crystal; space group; case; theory; remark; isotropic ²⁹Si hyperfine coupling a [MHz]; axial ²⁹Si hyperfine coupling b (A∥ = a + 2b) [MHz]
α-quartz SiO2; #154; S–N complex (S_O–N_O), charge 0, spin 1/2, about C1 symmetry, nucleus: Si with 3 O at 1.61 to 1.62 Å and 1 N at 1.69 Å, 1.69 Å from the atom with the most spin; PBEsol on HSE06 geometries; the isotropic part lacks core polarization; 28.1; -0.89
β-Si3N4; -; Si–C complex (Si_N–C_N), charge +1, spin 1/2, on the N site with 3 Si at a mean 1.73 Å and the N site with 3 Si at a mean 1.73 Å, about C1 symmetry, nucleus: Si with 1 C at 1.88 Å and 3 Si at 2.21 to 2.32 Å, part of the defect and with the most spin; DD-PBE0 on HSE06 geometries; "this charge is never the stable one; the isotropic part lacks core polarization"; 19.3; -55.5